First-principles data

wurtzite AlN (space group P63mc), C on N's site next to interstitial H, in its lowest form at each charge by HSE06 (remark: not checked against measurements) → change in formation energy at a hydrostatic volume change of -1.5% (charge +1, Fermi level at the valence band top) 111 meV, change in formation energy at a hydrostatic volume change of +1.5% (charge +1, Fermi level at the valence band top) -110 meV, change in formation energy at -2% biaxial strain in the (001) plane (charge +1, Fermi level at the valence band top) 134 meV, change in formation energy at +2% biaxial strain in the (001) plane (charge +1, Fermi level at the valence band top) -127 meV, change in formation energy at -1% strain under uniaxial stress along [100] in the most favourable orientation (charge +1, Fermi level at the valence band top) 0 meV, change in formation energy at +1% strain under uniaxial stress along [100] in the most favourable orientation (charge +1, Fermi level at the valence band top) -54 meV
loss of one CH3C(CH2)CH3 ligand from Ti(CH3C(CH2)CH3)Br3* to form TiBr3* and CH3C(CH2)CH3* on aluminum-terminated Al3Ti(110) by r2SCAN+rVV10//rev-vdW-DF2 (remark: this method puts whole depositions too far uphill; may include the slab's own magnetism; the program warned about an electronic state) → reaction energy (each species adsorbed separately) -0.04 eV
reaction of Si(NH2)3(N(SiH3)2) with CH3COOH in water to give Si(NH2)3(OC(O)(CH3)) and SiH3(NHSiH3), purely implicit solvation in pure water, undissociated molecules at 1 M by DLPNO-CCSD(T)/CBS//B3LYP-D4 plus ωB97M-V/SMD solvation (remark: checked against only a few measurements) → Gibbs energy of reaction at 25 °C -26.0 kJ/mol
bare Al(111), F atom (bonded to Al of the surface) of reacted CF2 (split into CF (on Al) and F (on Al)), coverage 0.91 per nm² by RPBE ΔSCF on r2SCAN+rVV10 geometries (remark: its lab check passed, but had no case like this; other products may be lower) → core-level F 1s binding energy (from the Fermi level, calibrated to one measured line) 683.78 eV
amorphous InGaZnO_x (In/Ga/Zn molar ratio 1/3/2), In atom (neighbours O at 2.11, 2.12, 2.15 and 2.19 Å; H at 1.80 Å; nearest metal Zn at 3.00 Å; 1.8 Å from the defect) at interstitial H (charge -1; as H on metal; nearest metals In at 1.8 Å, Zn at 2.0 Å, In at 2.8 Å, Ga at 2.9 Å and Zn at 3.2 Å) by HSE06 on r2SCAN geometries (remark: such values missed their lab check, which had only other elements; a learned potential made the glass; usually not the lowest form at this charge) → quadrupole coupling C_Q of ¹¹⁵In -83 MHz, field-gradient asymmetry η 0.79
rhombohedral InGaZnO4 (R3m) with Sb substituting for 11.1% of the Ga (1.4×10²¹ dopants per cm³), crystal with Ga and Zn in separate layers, periodic array of neutral dopants, at the undoped r2SCAN lattice, site symmetry m by r2SCAN (remark: not checked against measurements; the cell's shape limits the site symmetry) → mean nearest-neighbor distance of Sb 2.116 Å, shortest nearest-neighbor distance of Sb 2.093 Å, longest nearest-neighbor distance of Sb 2.158 Å, displacement of Sb from the lattice site 0.05 Å, mean nearest-neighbor distance of the replaced atom in the undoped host 1.932 Å
monoclinic hafnia, point defect As_{Hf}, total magnetic moment 0 μB for q = +1 and 1 μB for q = 0 by HISS (remark: one charge is never the lowest (negative U); such values missed their lab check) → relaxation energy (charge +1, from the geometry of charge 0) 2.38 eV, Huang Rhys factor (charge +1, from the geometry of charge 0) 56, effective phonon energy (charge +1, along the +1/0 configuration coordinate) 40 meV, relaxation energy (charge 0, from the geometry of charge +1) 2.50 eV, Huang Rhys factor (charge 0, from the geometry of charge +1) 84, effective phonon energy (charge 0, along the +1/0 configuration coordinate) 28 meV
Mo (space group Im-3m), step along [1-11] on the (110) surface, unreconstructed, one layer high, from the vicinal (4 3 -1) surface with terraces 8.9 Å wide by LDA on rescaled PBEsol geometries (remark: the same calculation in r2SCAN+rVV10 missed its lab check) → step formation energy per period 453 meV, step formation energy per length 168.0 meV/Å
Re2C (space group P63/mmc) by RPBE (remark: not checked against measurements) → squared Drude plasma energy (along a) 24.1 eV², squared Drude plasma energy (along c) 58.3 eV²
orthorhombic nickel monosilicide (space group Pnma), (110) slab, outer planes as cut: Si/Si/Ni2/Si at depths of 0.0/0.4/0.9/1.4 Å, axes: 5.2 × 3.4 × 5.6 Å by rev-vdW-DF2 (remark: not checked against measurements) → work function 4.8 eV [lab value: NiSi (Pnma): work function 4.7 eV]
an N dangling bond (backed by three Ga) near the interface of HfO2 on GaN(0001), 1.2 Å into the GaN from interface 2, the N face, (000-1), of GaN against HfO2, Fermi level at the VBM of GaN, against H2 molecules by HISS (remark: one site in one model; not checked against measurements) → formation energy from the H-passivated site (charge 0) 2.47 eV, formation energy from the H-passivated site (charge -1) 3.68 eV
Al–O bond cleavage in the aluminum silicate cluster model Al(OH)2(H2O)–OSi(OH)3 by aqueous H2O2 with the reagent's O–O bond left intact, pathway with the entering group first bound to the metal, at 1 M etchant with 3 more explicit waters by LC-ωPBE-D3(BJ)/SMD//B3LYP-D4 (remark: this method missed its lab check; the metal has fewer neighbors than in many solids, so may react far more easily than its film; the metal may hold too few waters; ωB97M-V's barriers on metals are below measured ones; forms with a further bridge, which can be much lower, were left out) → Gibbs energy barrier at 25 °C (largest rise from the reactants or any minimum reached first) 62.9 kJ/mol, log10 of the Eyring rate per bond in s⁻¹ (25 °C, 1 mol/L of etchant) 1.8
tetragonal diplatinum silicide (space group I4/mmm), random distribution of silicon vacancies, mean over directions with stationary atoms, defect-to-lattice-site ratio 6.1:100, or 18% of the silicon positions by PBEsol + Kubo-Greenwood (remark: not checked against measurements; spin-orbit coupling, which is left out, would probably raise it; even the perfect host changes shape in PBEsol, so it may not keep this structure) → residual resistivity 18.5 μΩ cm, residual resistivity per defect concentration 3.1 μΩ cm per % of sites
Σ17 (410)/[001] symmetric tilt GB in a bcc Ta bicrystal by PBEsol (remark: the same calculation in r2SCAN missed its lab check) → grain boundary energy 1.487 J/m²
α-cristobalite SiO2(101) with 4.9 single silanols per nm², reaction O-SiH3* + N2O → O-SiH2(OH)* + N2 (oxidant's insertion; following O-H* + SiH3(NiPr2) → O-SiH3* + HNiPr2; the grafted Si is bonded to one O of the surface), 1.63 nm² cell by transition-state theory on ωB97M-V//r2SCAN+rVV10 (remark: not checked against measurements) → log10 of the rate of crossing the barrier in s⁻¹ (from the gas at 1 Torr, per free site, 100 °C) -21.0, log10 of the rate of crossing the barrier in s⁻¹ (from the gas at 1 Torr, per free site, 200 °C) -15.8, log10 of the rate of crossing the barrier in s⁻¹ (from the gas at 1 Torr, per free site, 300 °C) -12.4, log10 of the rate of crossing the barrier in s⁻¹ (from the gas at 1 Torr, per free site, 400 °C) -10.0, log10 of the rate constant of crossing the barrier in s⁻¹ (from the adsorbed state, 100 °C) -15.0, log10 of the rate constant of crossing the barrier in s⁻¹ (from the adsorbed state, 200 °C) -9.2
conversion of [WO2(OH)2(H2O)2] to [WO2F(OH)(H2O)2] in water with uptake of HF and release of H2O by PBE0-D3(BJ)/SMD//B3LYP-D4 with 12 explicit outer waters (remark: not checked against measurements, and ωB97M-V/SMD's mean absolute error on binding constants is 1.8 log units) → log10 of the equilibrium constant at 25 °C 2.3